First-principles data

CeOs2Si2 (I4/mmm, No. 139) was studied in HSE06 (remark: doubtful: it includes the strain energy of another functional's geometry), where its enthalpy of formation equals -0.86 eV per atom.
Within r2SCAN, RhPt8Al2 (C2/m, No. 12) is found to have an enthalpy of formation of -0.49 eV per atom.